Computed values

At the Boltzmann equation in r2SCAN+U, with O's mass set to 32 level, NiO₂ (space group Fd-3m, cubic) (temperature: 300, mass of: O, mass: 32.0) shows an interband tunnelling share of the lattice thermal conductivity at 300 K (Boltzmann equation, r²SCAN+U, modified mass for one element) of 1.00 %, a 4ph share of the total scattering rate of heat-carrying phonons at 300 K (r2SCAN+U phonon BTE, mass substitution on one element) of 2.0 %, a mean free path above which phonons carry half of the heat at 300 K (Boltzmann transport equation, r²SCAN+U, altered mass for one element) of 141.0 nm, an a-axis phonon thermal conductivity κ_ph at T = 300 K (Boltzmann transport, r2SCAN with Hubbard U, one element's mass artificially changed) of 62.78 W/(m·K), a b-axis κ_L at 300 K (r2SCAN+U, phonon BTE, one element's mass altered) of 62.78 W/(m·K) and a κ_ph ∥ c (300 K, phonon BTE, r2SCAN+U, mass of one atomic species changed) of 62.78 W/(m·K).

At the Boltzmann equation in r2SCAN+U, with Pt's mass set to 48 level, PtTiO₄ (space group Cmmm, orthorhombic) (temperature: 300, mass of: Pt, mass: 48.0) shows an interband tunnelling share of the lattice thermal conductivity at 300 K (Boltzmann equation, r²SCAN+U, modified mass for one element) of 1.48 %, a 4ph share of the total scattering rate of heat-carrying phonons at 300 K (r2SCAN+U phonon BTE, mass substitution on one element) of 7.8 %, a mean free path above which phonons carry half of the heat at 300 K (Boltzmann transport equation, r²SCAN+U, altered mass for one element) of 41.2 nm, an a-axis phonon thermal conductivity κ_ph at T = 300 K (Boltzmann transport, r2SCAN with Hubbard U, one element's mass artificially changed) of 19.81 W/(m·K), a b-axis κ_L at 300 K (r2SCAN+U, phonon BTE, one element's mass altered) of 18.57 W/(m·K) and a κ_ph ∥ c (300 K, phonon BTE, r2SCAN+U, mass of one atomic species changed) of 43.70 W/(m·K).

At the Boltzmann equation in r2SCAN+U, with Ca's mass set to 200 level, CaCu2O4 (space group I41/a) (temperature: 300, grain: 50, mass of: Ca, mass: 200.0) shows an interband tunnelling share of the lattice thermal conductivity at 300 K (Boltzmann equation, r²SCAN+U, modified mass for one element) of 2.49 %, a 4ph share of the total scattering rate of heat-carrying phonons at 300 K (r2SCAN+U phonon BTE, mass substitution on one element) of 3.7 %, a mean free path above which phonons carry half of the heat at 300 K (Boltzmann transport equation, r²SCAN+U, altered mass for one element) of 134.4 nm, an a-axis phonon thermal conductivity κ_ph at T = 300 K (Boltzmann transport, r2SCAN with Hubbard U, one element's mass artificially changed) of 10.01 W/(m·K), a b-axis κ_L at 300 K (r2SCAN+U, phonon BTE, one element's mass altered) of 10.01 W/(m·K) and a κ_ph ∥ c (300 K, phonon BTE, r2SCAN+U, mass of one atomic species changed) of 12.18 W/(m·K).

According to Boltzmann equation in r2SCAN+U, with Be's mass set to 1, BeCo₂O₄ (space group Fd-3m, cubic) (temperature: 300, mass of: Be, mass: 1.0) has an interband tunnelling share of the lattice thermal conductivity at 300 K (Boltzmann equation, r²SCAN+U, modified mass for one element) of 0.20 %, a 4ph share of the total scattering rate of heat-carrying phonons at 300 K (r2SCAN+U phonon BTE, mass substitution on one element) of 1.2 %, a mean free path above which phonons carry half of the heat at 300 K (Boltzmann transport equation, r²SCAN+U, altered mass for one element) of 395.3 nm, an a-axis phonon thermal conductivity κ_ph at T = 300 K (Boltzmann transport, r2SCAN with Hubbard U, one element's mass artificially changed) of 170.12 W/(m·K), a b-axis κ_L at 300 K (r2SCAN+U, phonon BTE, one element's mass altered) of 170.12 W/(m·K) and a κ_ph ∥ c (300 K, phonon BTE, r2SCAN+U, mass of one atomic species changed) of 170.12 W/(m·K).